Simulation summary

With DFT (r2SCAN), we obtain for an O atom (bonded to 4 Zn; 3.06 Å from the defect) at interstitial H (charge -1; as H on metal; nearest metals Zn at 1.7 Å, Zn at 1.7 Å, Zn at 2.6 Å, In at 2.6 Å and In at 3.3 Å) in amorphous In-Zn-O with In:Zn = 1:5 (remark: such values missed their lab check; a learned potential made the glass; usually not the lowest form at this charge) a ¹⁷O quadrupole coupling constant (C_Q) of -2.52 MHz and an EFG asymmetry parameter η of 0.85.
With HISS, we obtain for the C-on-Si substitutional center near the interface of SiO$_{2}$ with the polar basal planes of 4H-SiC (0.9 Å into the amorphous SiO2 from interface 2, the C face, (000-1), of 4H-SiC against SiO2, at a site bonded to 1 C + 3 O, Fermi level at the VBM of 4H-SiC, against graphite and Si) (remark: one site in one model; not checked against measurements) a formation energy for a defect charge of 0 of 5.26 eV, a formation energy for a defect charge of -1 of 10.84 eV and a formation energy for a defect charge of -2 of 15.16 eV.
Calculations on the reaction SiHCl3* → SiHCl2* + Cl* on Si-terminated IrSi(011) (axes b < a < c) precovered with 7.6 Cl per nm² (1.57 nm² cell) with RPBE//rev-vdW-DF2 (remark: the layer rearranges into a higher form than its reference, and a lower one may exist; the reactant is unbound in this method, so this means little) yield a forward barrier E$_{a}$,fwd, referenced to the adsorbed reactant of 3.31 eV.
Calculations on the reaction O-Zr(NEtMe)3* + OH → O-Zr(NEtMe)2(OH)* + NEtMe (ligand's substitution by a radical; following O-H* + Zr(NEtMe)4 → O-Zr(NEtMe)3* + HNEtMe; the grafted Zr is bonded to two O of the surface) on monoclinic ZrO$_{2}$(-111) ALD starting surface with 4.5 bridging hydroxyls (OH) per nm² (slab model with a 1.33 nm² lateral cell) with r2SCAN+rVV10 (remark: not checked against measurements) yield an overall reaction energy, from separated reactants to separated products of -1.93 eV.
Calculations on CH$_{2}$C(C)CC adsorbed on the Al/Ru termination of RuAl(110) with optB88-vdW//rev-vdW-DF2 (remark: the same calculation in rev-vdW-DF2 missed its lab check) yield a formation energy ΔE$_{f}$ with respect to gaseous CH$_{4}$ and H$_{2}$ of 6.41 eV.
Calculations on the silicon–oxygen complex (Si$_{Ga}$–O$_{As}$) in gallium arsenide (charge -1, spin 1/2, about Cs symmetry, nucleus: O with 1 Si at 1.60 Å and 1 Ga at 1.95 Å, part of the defect, 2.95 Å from the atom with the most spin) with r2SCAN on HSE06 geometries (remark: this charge is never the stable one; rough, as it's sensitive to the k-mesh; in a test radical the isotropic part was over 25% off the all-electron value) yield a ¹⁷O A$_{iso}$ of -7.01 MHz and a ¹⁷O anisotropic HFCC A$_{aniso}$ (A∥ = A$_{iso}$ + 2A_aniso) of -2.29 MHz.
Calculations on an N atom (bonded to 2 C and Zr; N-C 1.45 Å, N-Zr 2.08 Å) of intact adsorbed Zr(NMe2)4 on bare Cu(111) surface (adsorbate coverage of 0.67 per nm²) with r2SCAN+rVV10 yield a height z (z = 0 at the top heavy atom of the adsorbate-free surface) of 4.9 Å.
Calculations on a tungsten substitutional on gallium in GaAl$_{3}$P$_{4}$ in P-43m (alloy with an ordered atomic arrangement) with hybrid DFT (HSE06) yield a zero-phonon line energy E$_{ZPL}$ for capture of a hole by the defect with charge 0 of 1.54 eV, a lattice relaxation energy for hole capture by the 0 charge state of 0.12 eV, a vertical emission energy for radiative hole capture by the 0 state of 1.43 eV and a luminescence band width at 300 K for capture of a hole by the defect with charge 0 of 0.18 eV.
Calculations on the recoil ejection of P from the surface of clean InP(110) surface (θ = 25° from the outward normal, φ random over open azimuths, P with 3 P-In surface bonds sitting 0.01 Å beneath the highest atom, E$_{R}$ = 7.278 eV, 1.47 nm² cell, T = 0 K, one trajectory) with r2SCAN molecular dynamics yield a local magnetic moment in the atomic spheres of the P at 109.46 fs of 1.16 Bohr magnetons.
With ωB97X-D3(BJ), we obtain for the gas-phase protolysis SiH3N(CH3)2 + (CH3)2NNH2 → SiH3NHN(CH3)2 + HN(CH3)2 a d(Si–N) of the new bond in the first product of 1.72 Å, a BO_Mayer(Si–N) of the new bond in product 1 of 1.12, a Hirshfeld atomic charge of silicon in product 1 of 0.34 e, a H-N distance (new bond, second product) of 1.01 Å and a H-N Mayer BO (bond formed, product 2) of 0.98.
With DFT (r2SCAN), we obtain for the vacancy–scandium complex (V$_{C}$–Sc$_{Si}$) in 4H-silicon carbide (most stable configuration of each charge state) (remark: the spin is unsure; not checked against measurements) a (0/-) thermodynamic transition level above the valence band edge of 1.67 eV, a pressure dependence of the (0/-1) level above E$_{V}$, d(E$_{T}$ − E$_{V}$)/dP of -1 meV/GPa and a pressure coefficient of the depth of the (0/-1) charge transition level below the conduction band edge of 3 meV/GPa.
With r2SCAN ΔSCF, we obtain for C on B's site next to O on N's site in h-BN in P63/mmc (at the measured lattice, charge 0, atom: O with 2 B at 1.39 Å, part of the defect) (remark: such values missed their lab check) an O 1s core-level binding energy shift relative to substitutional O on the N site in charge state +1 of -4.18 eV, an O 1s initial-state CLS vs. O_N (q = +1) of -4.05 eV and a core-hole screening contribution to the O 1s binding-energy shift with respect to substitutional O_N with charge +1 of -0.13 eV.